When the surface reaction CH3C(O)CCHC(CCH)CH(CH)CH2_ads → CH3C(O)CCHC(CCH)CH(C)CH2_ads + H_ads on single-crystal Ru(10-15) is calculated with harmonic transition-state theory on optB88-vdW//rev-vdW-DF2 (remark: the same calculation in rev-vdW-DF2 missed its lab check on barriers), the log10 k_fwd (s⁻¹) at 200 °C is 10.1, the log10 k_fwd (s⁻¹) at 300 °C is 10.7, the log10 k_fwd (s⁻¹) at 400 °C is 11.1 and the base-10 logarithm of the per-site reverse rate constant in s⁻¹ at 300 °C and unit coverages is 9.3.
We ran harmonic transition-state theory on r2SCAN+rVV10//rev-vdW-DF2 on the reaction Al(CH3)ClI* → Al(CH3)Cl* + I* on Al-terminated Al3Ta(110) (remark: the same calculation in rev-vdW-DF2 missed its lab check on barriers) and found that its log10 k_fwd (s⁻¹) at 200 °C is 8.3, its log10 k_fwd (s⁻¹) at 300 °C is 9.1, its log10 k_fwd (s⁻¹) at 400 °C is 9.6, its base-10 logarithm of the per-site reverse rate constant in s⁻¹ at 300 °C and unit coverages is 11.4 and its base-10 logarithm of the reactive sticking coefficient at 300 °C is 0.0.
We ran harmonic transition-state theory on rev-vdW-DF2 on the bond-breaking step CHCHC* → CCHC* + H* on carbon-precovered rhodium (111), 4.0 C nm⁻² (1.01 nm² cell) (remark: this method missed its lab check on clean surfaces' barriers; the layer rearranges into a higher form than its reference, and a lower one may exist) and found that its log10 k_fwd (s⁻¹) at 200 °C is 6.1, its log10 k_fwd (s⁻¹) at 300 °C is 7.3, its log10 k_fwd (s⁻¹) at 400 °C is 8.2 and its base-10 logarithm of the per-site reverse rate constant in s⁻¹ at 300 °C and unit coverages is 9.1.
We ran harmonic transition-state theory on RPBE//rev-vdW-DF2 on the bond-breaking step MoO2Br2* → MoOBr2* + O* on hydrogen-precovered molybdenum (110), 5.3 H nm⁻² (1.12 nm² cell) (remark: it may split as it lands; the barrier may be too high, as the path starts above the reactants' lowest state; may be too fast, as any rise to the separated fragments isn't counted) and found that its log10 k_fwd (s⁻¹) at 200 °C is 6.9, its log10 k_fwd (s⁻¹) at 300 °C is 8.0 and its log10 k_fwd (s⁻¹) at 400 °C is 8.7.
When the elementary step Al(CH3)2ClF* → Al(CH3)2F* + Cl* on the Al-terminated (110) surface of γ-TiAl is calculated with harmonic transition-state theory on r2SCAN+rVV10//rev-vdW-DF2 (remark: the same calculation in rev-vdW-DF2 missed its lab check on barriers; the slab's lower magnetic state isn't used), the log10 k_fwd (s⁻¹) at 200 °C is 6.9, the log10 k_fwd (s⁻¹) at 300 °C is 7.8, the log10 k_fwd (s⁻¹) at 400 °C is 8.5 and the base-10 logarithm of the per-site reverse rate constant in s⁻¹ at 300 °C and unit coverages is 9.6.
When the dissociation of adsorbed Ti(NH)F into adsorbed TiNF and H on the N/Ti-terminated TiN(100) surface is calculated with harmonic transition-state theory on rev-vdW-DF2 (remark: this method missed its lab check on barriers; the barrier may be too low, as DFT didn't follow the whole path), the log10 k_fwd (s⁻¹) at 200 °C is 2.9, the log10 k_fwd (s⁻¹) at 300 °C is 4.6, the log10 k_fwd (s⁻¹) at 400 °C is 5.8 and the base-10 logarithm of the per-site reverse rate constant in s⁻¹ at 300 °C and unit coverages is 12.9.
When *Mo(PF3)3 → *Mo(PF3)2 + *PF3 on the Si-terminated (112) facet of tetragonal-phase MoSi2 is calculated with harmonic transition-state theory on r2SCAN+rVV10//rev-vdW-DF2 (remark: the same calculation in rev-vdW-DF2 missed its lab check on barriers), the log10 k_fwd (s⁻¹) at 200 °C is 2.5, the log10 k_fwd (s⁻¹) at 300 °C is 4.5, the log10 k_fwd (s⁻¹) at 400 °C is 6.0 and the base-10 logarithm of the per-site reverse rate constant in s⁻¹ at 300 °C and unit coverages is 6.8.
When the surface reaction cyclo[CH2CH2CH2CH2CH2CH2]* → cyclo[CH2CH2CH2CH2CH2CH]* + H* on a C54-TiSi2(111) surface terminated by Si is calculated with harmonic transition-state theory on rev-vdW-DF2 (remark: this method missed its lab check on barriers), the log10 k_fwd (s⁻¹) at 200 °C is -2.3, the log10 k_fwd (s⁻¹) at 300 °C is 0.2, the log10 k_fwd (s⁻¹) at 400 °C is 1.9, the base-10 logarithm of the per-site reverse rate constant in s⁻¹ at 300 °C and unit coverages is 1.4 and the base-10 logarithm of the reactive sticking coefficient at 300 °C is -11.5.